Calculated properties

When NiPt2Se6 [C2/m] is calculated with r2SCAN+rVV10, the Fermi-level density of states g(E_F) in the presence of SOC is 0.14 per eV per atom.